Calculated properties

| Formula | Space group | System | Functional | Remark | Result |
|---|---|---|---|---|---|
| GePt4Si | No. 31 | - | r²SCAN | - | mass per unit volume 16.02 g/cm3; average nearest-neighbor distance 2.405 Å; a-axis length 3.676 Å; lattice parameter b 6.543 Å; c lattice constant 7.596 Å; average of the 13 shortest interatomic distances from the Pt site 2.895 Å |
| Co4NiPt | No. 156 | - | PBEsol | - | density of states within about 0.2 eV of the Fermi energy 0.953 states/eV per atom; spin polarization P close to the Fermi level -65.88 %; maximum local spin moment 1.785 Bohr magnetons; m_L (most magnetic element) 0.079 Bohr magnetons |
| Nb9Ta | No. 123 | - | HSE06 | doubtful: it includes the strain energy of another functional's geometry | ΔE_f 0.0 eV per atom |
| GeHgLi2S3Se | No. 1 | P1 chemical order, 50% hetero-pairs | SevenNet-0 (machine-learned potential) | - | transverse acoustic velocity v_T in polycrystalline form 1.738 km/s; elastic-constant Debye temperature T_D 203.5 K |